The Zr(La)-V(O) associate in hexagonal lanthanum oxide (space group P-3m1) (charge -2, spin 3/2, on the O site with 4 La at a mean 2.39 Å, about C3v symmetry, nucleus: La with 7 O at 2.39 to 2.79 Å, 3.87 Å from the atom with the most spin, mean of 3 alike) was studied in r2SCAN on HSE06 geometries (remark: hardly checked against measurements for such a metal; the orbital term is left out, and may be large; the isotropic part lacks core polarization), where its ¹³⁹La isotropic hyperfine coupling constant equals 0.85 MHz and its anisotropic ¹³⁹La hyperfine coupling constant b (A∥ = a + 2b) equals 0.61 MHz.